HSEsol predicts that zincblende GaP in F-43m has a computed bandgap of 2.23 eV. When GaP (F-43m) is measured, the band gap is 2.35 eV (sphalerite, 298 K).
HSE06@PBE predicts that ordered Sn₀.₅Si₀.₅O₂ in Pmn2₁ has a computed bandgap of 3.89 eV.